When the reaction [C4H9S]* + Ru(chd)(CO)3 → [C4H9S]Ru(chd)(CO)2* + CO (Ru(chd)(CO)3 = tricarbonyl(1,3-cyclohexadiene)ruthenium) at a full inhibitor layer of butanethiol (bound by BuSH → C4H9S* + ½ H2; 6.1 per nm²), less one molecule per cell, on clean Cu(111) surface (1.48 nm² supercell, gas pressure 10 Pa) is calculated with transition-state theory on rev-vdW-DF2//r2SCAN+rVV10 (remark: not checked against measurements; from a constrained structure, not a true saddle; the final products' energy is unknown; with estimated vibrations), the log10 of the net rate per site in s⁻¹, ignoring competing reactions (150 °C) is -36.6, the log10 of the net rate per site in s⁻¹, ignoring competing reactions (250 °C) is -30.0 and the log10 of the net rate per site in s⁻¹, ignoring competing reactions (350 °C) is -25.4.
We ran transition-state theory on optB88-vdW//r2SCAN+rVV10 on the reaction HfCl4 → HfCl3* + Cl* at a full inhibitor layer of pinacolborane (bound by HBpin + H* → BC6H12O2* + H2; 3.3 per nm²) on a-HfO₂ (6.7 OH/nm²) (1.19 nm² supercell, gas pressure 10 Pa) (remark: not checked against measurements; from a constrained structure, not a true saddle; one patch of a glass that a learned potential made; the top may be a constrained point on the way into the layer; with estimated vibrations) and found that its log10 of the rate constant of the reaction from the adsorbed state in s⁻¹ (250 °C) is -19.9.
When bis(ethylcyclopentadienyl)ruthenium adsorbed on a full inhibitor layer of phenol (bound by phenol → C6H5O* + ½ H2; 2.5 per nm²), less one molecule per cell, on clean Ru(0001) surface (A = 1.57 nm² per cell) is calculated with optB88-vdW//r2SCAN+rVV10 (remark: not checked against measurements), the molecular adsorption energy (negative if bound) is -1.14 eV.
We ran HSE06-D3(BJ)//r2SCAN+rVV10 on the reaction O-H* + Ru(EtCp)2 → O-Ru(EtCp)* + EtCpH (Ru(EtCp)2 = bis(ethylcyclopentadienyl)ruthenium) at a full inhibitor layer of phenylphosphonic acid (bound by PhPO3H2 + OH* → PC6H6O3* + H2O; 3.4 per nm²), less one molecule per cell, on a-SiO₂ (4.1 OH/nm²) (A = 1.45 nm² per cell) (remark: not checked against measurements; from a constrained structure, not a true saddle; one patch of a glass that a learned potential made; the slab has a lower form) and found that its transition-state energy (relative to the separated reactants) is 1.72 eV and its activation barrier (from the adsorbed state) is 2.65 eV.
We ran rev-vdW-DF2//r2SCAN+rVV10 on the reaction [C6H6N]* + MoCl5 → Cl* + [C6H6N]MoCl4 at a full inhibitor layer of aniline (bound by aniline + OH* → C6H6N* + H2O; 3.8 per nm²) on amorphous RuO₂ film on Ru(0001) bearing 3.8 OH/nm² (model of the native oxide on Ru) (A = 1.57 nm² per cell) (remark: not checked against measurements; a structure isn't fully relaxed; from a constrained structure, not a true saddle; its electronic state is in doubt; one patch of a glass that a learned potential made; the adsorbed precursor is ionized, so this holds only at about one per cell) and found that its activation barrier (from the adsorbed state) is 1.20 eV.
When the reaction Ru(CO)3(dmbd·H)* + H2 → RuH(CO)3(dmbd·H)* + H* (with that H on an atom that held the fragment) on TiN(111), with a full layer of O in the places of the next N, and H on one O in three, carrying the product of O-H* + Ru(dmbd)(CO)3 → O-Ru(CO)3(dmbd·H)* (A = 0.93 nm² per cell) is calculated with r2SCAN+rVV10 (remark: not checked against measurements), the transition-state energy (relative to the separated reactants) is 0.00 eV and the reaction energy (from the separated reactants to the adsorbed products) is -0.40 eV.
When the reaction [C6H5N]H* + Ta(NtBu)(NMe2)3 → [C6H5N]Ta(NtBu)(NMe2)2* + HNMe2 (Ta(NtBu)(NMe2)3 = (tert-butylimido)tris(dimethylamido)tantalum) at a full inhibitor layer of aniline (bound by aniline → C6H6N* + ½ H2; 2.7 per nm²), less one molecule per cell, on clean W(110) surface (1.48 nm² supercell, gas pressure 10 Pa) is calculated with transition-state theory on rev-vdW-DF2//r2SCAN+rVV10 (remark: not checked against measurements; from a constrained structure, not a true saddle; its electronic state is in doubt; with estimated vibrations), the log10 of the rate constant of the reaction from the adsorbed state in s⁻¹ (250 °C) is 3.6.
When the reaction ZnEt2 → ZnEt* + Et* (ZnEt2 = diethylzinc) on a-Al₂O₃ (7.2 OH/nm²) (1.11 nm² supercell, gas pressure 10 Pa) is calculated with transition-state theory on r2SCAN+rVV10 (remark: this method missed its lab check on sticking probabilities; an approximate top, which may be no true saddle; one patch of a glass that a learned potential made; other bonds change too; the slab has a lower form; with estimated vibrations), the log10 of the rate constant of the reaction from the adsorbed state in s⁻¹ (250 °C) is 2.5.
We ran optB88-vdW//r2SCAN+rVV10 on bis(ethylcyclopentadienyl)ruthenium adsorbed on Si₀.₅Ge₀.₅(100)-(2×1) slab with one H adsorbed on each atom of the surface dimers (A = 1.22 nm² per cell) (remark: not checked against measurements; one random arrangement of the alloy) and found that its molecular adsorption energy (negative if bound) is -0.85 eV.
We ran transition-state theory on r2SCAN+rVV10 on the reaction RuCp2 → C10H9Ru* + H* (by C-H scission, with the H going to the surface's O; RuCp2 = bis(cyclopentadienyl)ruthenium) on Mo(110) with a (2×1) overlayer of 0.5 ML O in threefold hollow sites (1.12 nm² supercell, gas pressure 10 Pa) (remark: this method missed its lab check on sticking probabilities; the product can fall back, so it assumes a further step that takes 1 s; with estimated vibrations) and found that its log10 of the net rate per site in s⁻¹, ignoring competing reactions (150 °C) is -5.8, its log10 of the net rate per site in s⁻¹, ignoring competing reactions (250 °C) is -7.3, its log10 of the net rate per site in s⁻¹, ignoring competing reactions (350 °C) is -8.2 and its log10 of the net rate per site in s⁻¹, ignoring competing reactions (450 °C) is -8.9.
We ran r2SCAN+rVV10 on HfCl4 adsorbed on a full inhibitor layer of butylphosphonic acid (bound by BuPO3H2 → PC4H10O3* + ½ H2; 5.2 per nm²), less one molecule per cell, on clean distorted cubic-phase TaN(100) (A = 1.54 nm² per cell) (remark: not checked against measurements; the adsorbed precursor has a lower state, perhaps behind a barrier; the ideal slab's distortion is peculiar to this cell; the reference layer relaxed to a lower form) and found that its molecular adsorption energy (negative if bound) is -0.52 eV.
We ran transition-state theory on HSE06-D3(BJ)//r2SCAN+rVV10 on the reaction O-H* + Ru(PhEt)(Et-chd) → O-Ru(PhEt)(Et-chd·H)* (Ru(PhEt)(Et-chd) = (1-ethyl-1,4-cyclohexadiene)(ethylbenzene)ruthenium) on SiC (4H polytype, (0001) surface, one OH bound to each top Si) (0.98 nm² supercell, gas pressure 10 Pa) (remark: r2SCAN+rVV10 missed its lab check on sticking probabilities; a lower path may exist; crowded by its periodic images; on the hexagonally stacked one of this polytype's two terraces; the product can fall back, so it assumes a further step that takes 1 s) and found that its log10 of the net rate per site in s⁻¹, ignoring competing reactions (150 °C) is -22.0, its log10 of the net rate per site in s⁻¹, ignoring competing reactions (250 °C) is -20.7, its log10 of the net rate per site in s⁻¹, ignoring competing reactions (350 °C) is -19.8 and its log10 of the net rate per site in s⁻¹, ignoring competing reactions (450 °C) is -19.2.
When H2 adsorbed on a full inhibitor layer of butyltrihydroxysilane (bound by Si(nBu)(OH)3 + NH2* → SiC4H11O3* + NH3; 3.4 per nm²) on a-Si₃N₄ with 4.3 NH₂/nm² and 4.3 NH/nm² (1.16 nm² supercell, gas pressure 10 Pa) is calculated with transition-state theory on HSE06-D3(BJ)//r2SCAN+rVV10 (remark: r2SCAN+rVV10 missed its lab check on layers' densities and losses; one patch of a glass that a learned potential made; the slab has a lower form), the log10 of the equilibrium fractional coverage by the intact molecule, ignoring reactions (250 °C) is -8.6.
When the reaction [C4H9O3P]H* + MoO2Cl2 → [C4H9O3P]MoO2Cl* + HCl at a full inhibitor layer of butylphosphonic acid (bound by BuPO3H2 + OH* → PC4H10O3* + H2O; 1.4 per nm²) on amorphous WO3 with 4.1 OH per nm² (a model of tungsten's native oxide) (1.46 nm² cell, gas at 10 Pa) is calculated with transition-state theory on HSE06-D3(BJ)//r2SCAN+rVV10 (remark: not checked against measurements; one patch of a glass that a learned potential made; with estimated vibrations), the log10 of the net rate per site in s⁻¹, ignoring competing reactions (250 °C) is 1.3, the log10 of the net rate per site in s⁻¹, ignoring competing reactions (400 °C) is 0.8 and the log10 of the net rate per site in s⁻¹, ignoring competing reactions (550 °C) is 0.5.
We ran HSE06-D3(BJ)//r2SCAN+rVV10 on the reaction C4H12NOSi* + H2O → C4H13NOSi + OH* at a full inhibitor layer of bis(dimethylamino)dimethylsilane (bound by SiMe2(NMe2)2 + H* → SiC4H12N* + C2H7N; 2.0 per nm²) on amorphous MoO₃ with 4.1 × 10¹⁴ OH/cm² (model of Mo native oxide) (A = 1.46 nm² per cell) (remark: r2SCAN+rVV10 missed its lab check on layers' densities and losses; one patch of a glass that a learned potential made) and found that its reaction energy (from the separated reactants to the separated products) is 0.97 eV.